First-principles data

CaSnO2, two-dimensional crystal by PBE -> electron affinity 1.97 eV
HfSSe, sheet by WC+SOC -> electron affinity 5.22 eV
Sc2BiSbSe4Te2, two-dimensional crystal, +2% biaxial strain in its plane by WC (remark: doubtful) -> electron affinity 3.41 eV
CrBr3, two-dimensional crystal by WC -> electron affinity 4.81 eV